r2SCAN gives RbRa27In24OSe19 [Cm] a volume of 37 Å³ per atom.